DFT results

Formula, Space group, System, Method, Result
SnSiO4, No. 65, (010) in-plane biaxial strain of +1%, rigid-ion Morse (force field), volume 10 Å³/atom
Tl2In2IClBr2, No. 99, -1.2% axial strain in the [110] direction, DFT-PBE, "energy relative to the unstrained cell 0.357 meV/atom; uniaxial stress, positive in tension -0.266 GPa"